DFT results

Formula & Case & Method & Result \\
\hline
4H-SiC & defect pair of a Sc dopant on a Si site and a B dopant on a C site, 4H polytype, charge -1, spin 1/2, on the hexagonal site of C and the quasi-cubic site of Si, about Cs symmetry, nucleus: C with 4 Si at 1.87 to 1.89 Å, 2.97 Å from the atom with the most spin, mean of 2 alike & DD-PBE0 on HSE06 geometries & isotropic HFCC for ¹³C 7.08 MHz; ¹³C anisotropic hyperfine parameter b (A∥ = a + 2b) 1.83 MHz; net spin within the atom's Voronoi cell 0.015 electrons \\
cubic diamond (C) & defect pair of the C self-interstitial and a B substitutional, charge 0, spin 1/2, about Cs symmetry, nucleus: C with 4 C at 1.49 to 1.56 Å, 2.13 Å from the atom with the most spin, mean of 2 alike & hybrid DFT (HSE06) & isotropic HFCC for ¹³C 47.5 MHz; ¹³C anisotropic hyperfine parameter b (A∥ = a + 2b) 4.27 MHz; net spin within the atom's Voronoi cell 0.036 electrons; s-projected spin magnetization within the atom's PAW sphere 0.006 electrons; PAW-sphere p spin population of the atom 0.018 electrons \\